| compound | system | method | remark | thermodynamically stable charge state with E_F at the valence band maximum of amorphous HfO2 [e] | stable charge state with the Fermi level at the conduction band minimum of a-HfO2 [e] |
|---|---|---|---|---|---|
| V_O with H and F added, near the amorphous HfO2/amorphous SiO2 interface | at a depth of 0.3 Å in amorphous HfO2 from interface 1 | TASK | one site in one model; shallow levels aren't counted | 2 | -2 |